First-principles data

| compound | system | method | remark | A_iso(²⁵Mg) [MHz] | axial component b of the ²⁵Mg hyperfine tensor (A∥ = A_iso + 2b) [MHz] |
|---|---|---|---|---|---|
| magnesium monoxide | sodium-vacancy pair (Na_Mg–V_Mg), charge -1, spin 1, about C2v symmetry, nucleus: Mg with 6 O at 2.04 to 2.15 Å, 2.15 Å from the atom with the most spin, mean of 4 alike | r2SCAN on HSE06 geometries | the isotropic part lacks core polarization | 1.17 | -0.07 |